Computed values

## Mg4(NO3)(OH)5F2 (P1)
HSE results
calculated least direct gap: 5.34 eV

## CaAl2As2 (R-3m)
HSE06+D3 results
calculated least direct gap: 1.91 eV
density: 3.64 g/cm³
energy above competing phases: 43 meV/atom